Calculated properties

Formula; Symmetry; Case; Method; Remark; Result
sulvanite-type Cu3NbTe4; -; point defect F_Te; HSE06; further charges may be stable; "(+/0) thermodynamic transition level above the valence band edge 1.01 eV; (+/0) thermodynamic transition level below the conduction band edge 0.52 eV"
M'-LuTaO4; P2/c; interstitial Ta; DD-RSH-CAM; -; "(2+/+) thermodynamic transition level above the valence band edge 4.60 eV; (2+/+) thermodynamic transition level below the conduction band edge 2.35 eV; (+/0) thermodynamic transition level above the valence band edge 5.13 eV; (+/0) thermodynamic transition level below the conduction band edge 1.82 eV; (0/-) thermodynamic transition level above the valence band edge 5.47 eV; (0/-) thermodynamic transition level below the conduction band edge 1.48 eV"
monoclinic CaGe2O5; -; point defect H_i; HSE06; -; "(+/-) thermodynamic transition level above the valence band edge 4.24 eV; (+/-) thermodynamic transition level below the conduction band edge 0.39 eV"
CsLiHgTe2; I-4m2, #119; point defect F_Te; r²SCAN+rVV10 with HSE06 band edges; further charges may be stable; "(+/-) thermodynamic transition level above the valence band edge 1.28 eV; (+/-) thermodynamic transition level below the conduction band edge 0.22 eV"